Computed values

| Compound | System | Functional | Remark | Nuclear quadrupole coupling constant C_Q of ¹⁷O [MHz] | EFG tensor asymmetry |
|---|---|---|---|---|---|
| a-InGaZnO₄ (low density, 4.75 g/cc) | O atom (bonded to 1 In and 2 Zn; 3.38 Å from the defect) at interstitial H (charge -1; as a hydroxyl; nearest metals Zn at 2.4 Å, In at 2.7 Å, Ga at 3.0 Å, Zn at 3.4 Å and Zn at 4.0 Å) | DFT-r2SCAN | such values missed their lab check; a learned potential made the glass; metals trap two of the electrons, and in HSE06 such forms are almost never as stable as charge +1; includes a lasting rearrangement of the glass | 5.01 | 0.32 |